Calculated properties

## gaseous CuHF⁺, singlet, rearranged, cation of: fluorohydridocopper
ωB97X-D3(BJ) results
Cu–H distance: 2.827 angstrom
Cu–F distance: 2.062 angstrom
fluorine–copper–hydrogen angle: 13 deg

## gaseous CuH
PBE0-D3(BJ) results
Cu-L bond length (L bound through H): 1.461 angstrom
intrinsic atomic orbital (IAO) charge of the central Cu atom: 0.25 e
Q_Bader of the central Cu: 0.21 e